First-principles data

Calculations on WMo3S4Te4 (Pm) (+3% biaxial strain in the (001) plane, other dimensions held) with rev-vdW-DF2 yield a mean nearest-neighbour distance of 2.541 Å, a shortest center-to-vertex distance in the Mo coordination polyhedron of 2.435 Å and a first-shell Mo bond distance (max.) of 2.755 Å. Calculations on NaCl (common salt) with GW (G0W0@LDA) yield a theoretical minimum direct band gap of 7.900 eV. Experimentally, it has a band gap of 8.4 eV (rocksalt, 80 K, direct, Γ15(3/2)-Γ1 interband threshold, optical absorption). Calculations on cubic Ba2ZrTiO6 (Fm-3m, cubic) with DFT-PBEsol yield a volume per atom of 13.8 A^3/atom. Calculations on trigonal In4Se3S (P3m1, trigonal) (+1.2% biaxial strain in the (0001) plane) with PBE+D3(BJ) yield a volume per atom of 28.9 A^3/atom. With MACE-MPA-0 (machine-learned potential), we obtain for orthorhombic CsCNO (Pnma, orthorhombic) a G_Hill of 2.51 GPa, a VRH Young's modulus of 7.10 GPa, a Poisson's ratio νH in the Hill approximation of 0.416, a polycrystalline longitudinal sound velocity of 2.460 km s⁻¹, a transverse sound velocity vt of the polycrystalline aggregate of 0.933 km s⁻¹ and a Debye temperature (elastic) of 107.5 K. With PET-OMAD-S (machine-learned potential), we obtain for trigonal Cs2RbPb3I9 (P-3m1, trigonal) (remark: without LO-TO splitting) a maximum zone-center phonon frequency (no LO-TO splitting) of 125 1/cm. Calculations on ZrSi5N8 (Pm) (on the lattice of GeSi5N8) with DFT-PBE yield a theoretical band-gap energy of 2.99 eV. Calculations on trigonal Ti3V2S2Se8 (P3m1, trigonal) with PBE+D3(BJ) yield a net magnetization of 0.12 μB per atom. Calculations on monoclinic PtPd2NiSi4 (Pm, monoclinic) with DFT-PBE yield an electronic DOS in a window of about ±0.2 eV centered on the Fermi energy of 0.279 states/eV per atom. Calculations on tetragonal V3PdCu3Mg (P4mm, tetragonal) (-1.2% biaxial strain in the (001) plane) with DFT-PBE (remark: doubtful: the average over energy may be far from the value at the Fermi level itself, and can even change the other way) yield an electronic DOS in a window of about ±0.2 eV centered on the Fermi energy of 0.611 states/eV per atom. With PET-OMat-S (machine-learned potential), we obtain for Pd5CoSi2Ge (Amm2) (-3% uniaxial strain along [100], other dimensions held) a strain energy of 7.580 meV atom⁻¹ and a uniaxial stress σ (positive in tension) of -5.831 GPa. Calculations on trigonal InGaAl2N4 (P3m1, trigonal) (+1% uniaxial strain along [1-100]) with PBEsol+D3 yield a hole eff. mass (directional harmonic avg.) of 0.665 m_e. With MACE-MPA-0 (machine-learned potential), we obtain for monoclinic ZrTa3WC5 (Cm, monoclinic) (+1.5% biaxial strain in the (010) plane) a strain energy of 10.41 meV atom⁻¹ and an average in-plane normal stress (+ tensile, − compressive) of 9.598 GPa. With TPSS, we obtain for orthorhombic Co3NiSi8 (Pmmm, orthorhombic) (+4.5% uniaxial strain along [100]) an electronic DOS in a window of about ±0.4 eV centered on the Fermi energy of 0.282 states/eV per atom. With DFT-PBEsol, we obtain for orthorhombic Fe2OSe (Cmmm, orthorhombic) (-1% biaxial strain in the (001) plane) an electronic DOS in a window of about ±0.4 eV centered on the Fermi energy of 1.042 states/eV per atom, a max. atomic spin moment ms of 2.471 Bohr magnetons, a strain energy of 1.407 meV atom⁻¹ and an average in-plane normal stress (+ tensile, − compressive) of -2.050 GPa. With DFT-PBEsol, we obtain for orthorhombic In3GaSbBi3 (Pmm2, orthorhombic) a first-shell Bi bond distance (max.) of 3.133 Å.